Formula & Case & Functional & Remark & Ea for desorption of the gaseous product (Arrhenius, 250 °C) [eV] & log10[k_des(product) (s⁻¹)] at 250 °C \\
\hline
model SiOCH: methylated a-SiO2, 2.8 Si-CH3 nm⁻², 1.4 OH nm⁻² & reaction OH* + BuPO3H2 → O2P(OH)Bu* + H2O (BuPO3H2 = butylphosphonic acid), surface cell area 1.45 nm², p = 10 Pa & transition-state theory on rev-vdW-DF2//r²SCAN+rVV10 & not checked against measurements; one patch of a glass that a learned potential made; the slab may have a lower form & 0.34 & 11.9 \\